According to SevenNet-0 (machine-learned potential), Pt2AgAu (space group P2/m) has a compression modulus of 173 GPa. At the PET-MAD-S 1.6 (machine-learned potential) level, intermetallic MgZrAu2 (space group P63/mmc) shows a compression modulus of 111 GPa. According to DFT-PBEsol, RbAg3Te2 (space group P-3m1) has a compression modulus of 13 GPa. At the rVV10 level, Zr4Se3S5 (space group Cm) shows a compression modulus of 36 GPa. According to SevenNet-0 (machine-learned potential), Y4MgZn (space group P4/mmm) has a compression modulus of 49 GPa. According to DFT-PBEsol, Rb2NbSeCl5 (space group I4mm) has a compression modulus of 13 GPa. At the DFT (LDA) level, ZnSnBr6 (zinc tin bromide) (space group R-3) shows a compression modulus of 35 GPa. At the PET-MAD-S 1.6 (machine-learned potential) level, V4ZnCuC2 (vanadium zinc copper carbide) (space group P-6m2) shows a compression modulus of 157 GPa. According to DFT-PBEsol, MnCo2FeN (space group P4/mmm) has a compression modulus of 240 GPa. At the DFT-HSE06 level, Ba5Se4Te (space group I4/m) shows a compression modulus of 36 GPa. According to DFT-r2SCAN, intermetallic TaRh2Al (space group P4/mmm) has a compression modulus of 237 GPa. At the PBE0-1/3 level, BaSrNb4O12 (barium strontium niobium oxide) (space group P2/m) shows a compression modulus of 130 GPa. At the PBE0 level, NaAlAsH (space group P63mc) shows a compression modulus of 38 GPa. According to PET-OMAD-S (machine-learned potential), Rb2SnZn2Te4 (rubidium tin zinc telluride) (space group C2/m) has a compression modulus of 22 GPa. At the rev-vdW-DF2 level, Rb2TlKH4 (rubidium thallium potassium hydride) (space group Cmmm) shows a compression modulus of 17 GPa. According to MACE-MPA-0 (machine-learned potential), BaSr2MgTe4 (barium strontium magnesium telluride) (space group P2/m) has a compression modulus of 35 GPa.